formula, space group, case, functional, average volume per atom [Å^3/atom]
Mg2Sn2Se3Te, Cm, -, HSE12s, 26
Hf2ZrGa3, Cmmm, -, OFR2, 18
In2Ga2AsP2Sb, P2, at 0.5 gigapascals, SevenNet-l3i5 (machine-learned potential), 26
TaNbPd2, P4/mmm, -, r2SCAN+SOC, 16
Nb3MoS8, R3m, -, r2SCAN+D3(BJ), 19
RuAu, Fddd, -, OFR2, 15
In8PAs3Sb4, R3m, -, DFT-PBEsol, 31
Zr2AlC MAX phase, P63/mmc, -, rMS-RPBEl, 17